DFT results

Compound & Space group & Case & Functional & Remark & Result & experiment \\
\hline
NaAgHgO2 & I4mm & under 5 GPa & r2SCAN & - & DOS within ~0.2 eV of E_F 0.102 states/eV per atom & - \\
Mo3Mn3IrPt & Pm & - & r2SCAN & - & DOS within ~0.2 eV of E_F 1.108 states/eV per atom & - \\
TiNbCSi & R3m & under 6 GPa & rev-vdW-DF2 & - & DOS within ~0.2 eV of E_F 0.580 states/eV per atom; average Fermi velocity 4.267 10⁵ m/s & - \\
Fe3Ni2 & Fmmm & +1% (001) biaxial strain & rSCAN & - & DOS within ~0.2 eV of E_F 0.750 states/eV per atom; spin polarisation near the Fermi level -63.82 %; largest local magnetic moment (spin contribution) 2.774 μ_B & unstrained Fe0.6Ni0.4 (alloy, Fm-3m): ordered moment = 2.44 μB (polycrystal, for Fe, 298 K, disordered, neutron scattering) \\
Mo6GaAs & Pm-3 & - & LDA & - & DOS within ~0.2 eV of E_F 0.470 states/eV per atom & - \\
TiSSe & - & ultrathin sheet & PBEsol & doubtful & DOS within ~0.2 eV of E_F 0.190 states/eV per atom & - \\
TiSeTe & P-6m2 & in the unit cell of MoSeTe & PBE+D3(BJ) & - & DOS within ~0.2 eV of E_F 0.733 states/eV per atom & - \\
Rb2Ba3Sr3 & R3m & - & r2SCAN & - & DOS within ~0.2 eV of E_F 1.453 states/eV per atom & - \\